DFT results

formula	space group	case	theory	remark	result
BaAu2GaGe	I-4m2, #119	indium dopant on a gallium site, 11.1% In	r2SCAN	-	D(E) averaged from about 0.4 eV below to about 0.4 eV above E_F 0.443 states/eV per atom
NiAu2Zn	P4/mmm, #123	neutral zinc vacancy defect, 32-atom cell	r2SCAN+rVV10	doubtful	D(E) averaged from about 0.4 eV below to about 0.4 eV above E_F 0.467 states/eV per atom
Ti2ZnN MAX phase	-	molybdenum dopant on a zinc site, 1 in 8	r2SCAN	-	substitution energy E_sub 1.02 eV
Zr5In	P-62m, #189	cadmium dopant on an indium site, 1 in 6	PBEsol	-	substitution energy E_sub 0.63 eV
InAlS2Se	Cmc2_1, #36	nanosheet, 1 layer	HSE12	-	conduction band minimum below the vacuum level 4.16 eV
ZnAl2Te4	P-42m	Ni substituting for Al, 1 in 8	r2SCAN	-	total magnetic moment per cell 3 μ_B; maximum atom-resolved spin moment 1.307 μ_B
(100)-oriented In4GaP3As2 surface	Imm2, #44	6.2 Å film	HSE06	-	conduction band minimum below the vacuum level 4.38 eV
Sr4CrFeO6	C2/m	-	TM	not the ground state; doubtful: it includes the strain energy of another functional's geometry	formation energy referenced to the Immm phases of Sr2FeO3 and Sr2CrO3 -10.36 meV per atom
Ta2W3	R-3m	(10-11) surface, 15.0 Å film	r2SCAN	-	mean nearest-neighbour distance 2.705 Å; extent of the slab's atomic coordinates along the surface normal 14.06 Å; shortest interatomic distance 2.637 Å
6H-BaRuO3	P63/mmc	-	r2SCAN+rVV10	-	D(E) averaged from about 0.4 eV below to about 0.4 eV above E_F 0.633 states/eV per atom
(110)-oriented NbO surface	Pm-3m, #221	9.9 Å film	PBEsol	-	D(E) averaged from about 0.2 eV below to about 0.2 eV above E_F 0.600 states/eV per atom
(100)-oriented V4Ru4Ni5 surface	I4/m, #87	4.6 Å film	r2SCAN+rVV10	-	D(E) averaged from about 0.2 eV below to about 0.2 eV above E_F 0.928 states/eV per atom